Simulation summary

AgLi₅O₄ (C2/m, #12) by SevenNet-l3i5 (machine-learned potential) → compression modulus 69 GPa
Hf₂N₂Se (P6₃/mmc, #194) by HSE06 → lattice parameter a 3.599 Å, cell parameter along the c axis 13.11 Å, crystallographic density Dx 10.48 g/cm^3, average nearest-neighbour interatomic distance 2.272 Å, closest interatomic contact involving hafnium 2.120 Å
MnBaAs (P4/nmm, #129) by GGA-PBEsol → average volume per atom 26 Å³ per atom
Nb₄CdCaO₁₂ (C2/m, #12), -0.5% [010] uniaxial strain by HSE06 → distance from Nb to its farthest first-shell neighbor 1.988 Å, average Poisson strain 0.182 %
Ga₂CuNaTe₄ (I-42m, #121) by GGA-PBEsol → average volume per atom 30 Å³ per atom
ScSi2 (P6/mmm) by LDA → DOS near EF (about ±0.2 eV) 0.577 states/eV per atom, average Fermi velocity 6.387 10⁵ m/s, ΔE relative to Cmcm 171.4 meV per atom
Cu2PbSnSeTe3 (Ama2) by LDA (remark: doubtful: it includes the strain energy of another functional's geometry) → enthalpy of formation -0.1 eV per atom
Sn₃Si₂ (R-3m, #166), biaxially strained by +2% in the (0001) plane by r²SCAN → average volume per atom 30 Å³ per atom
InNi₂Ti (P4/mmm, #123) by GGA-PBEsol → lowest ω_opt(Γ) (< 0 if imaginary) 110.9 cm-1
FeCo4Sn5 (P4/mmm), on the lattice of FeCo4Ga5 by GGA-PBEsol → DOS near EF (about ±0.2 eV) 0.770 states/eV per atom
MgZn₂Au₈ (C2/m, #12), at the lattice parameters of Au₈Zn₂Ga by PET-MAD-S 1.6 (machine-learned potential) → arithmetic mean of the Voigt and Reuss shear moduli 14.03 GPa, Hill-averaged Young's modulus 39.81 GPa, Voigt-Reuss-Hill Poisson ratio ν_VRH 0.419, isotropic aggregate VP 2.567 km/s, polycrystalline transverse sound velocity 0.959 km/s, Debye temperature from elastic wave velocities 125.7 K
Sn₃Cu₂Ni₂ (Amm2, #38) by GGA-PBEsol → average volume per atom 17 Å³ per atom
Mn3Pt4In (I4/mmm) by MACE-MPA-0 (machine-learned potential) (remark: not the ground state) → average volume per atom 16 Å³ per atom
CoTa (P4/nmm, #129) by BLYP → calculated Eg 0.0 eV
Sr₂OTe (P4/nmm, #129) by r²SCAN → C13 15.88 GPa, C33 89.35 GPa, C44 17.00 GPa, Voigt-Reuss-Hill Poisson ratio ν_VRH 0.327
Zn₄Cd₂S₂TeSe₃ (Cm, #8), -2% [001] uniaxial strain by HSE06 → distance from Se to its farthest first-shell neighbor 2.682 Å, average Poisson strain 0.630 %